We ran r²SCAN+rVV10 on an I atom (bonded to 3 Mo of the surface; one of 2 alike) of reacted SiH2I2 (split into SiH2 (on O) and 2 × I (on Mo)) on Mo(110) surface with a 1/2 ML (2×1) oxygen overlayer in threefold sites (coverage 0.89 per nm²) (remark: other products may be lower) and found that its shortest I–Mo_surf bond distance is 2.80 Å, its d_max(I–Mo) to the surface is 3.05 Å and its vertical offset Δz from the highest non-H atom of the pre-adsorption surface is 1.3 Å.